Computed values

Crystal & Space group & Functional & Computed electronic band gap [eV] \\
\hline
Ga2YBN4 & Cm & DFT (PBEsol) & 1.1 \\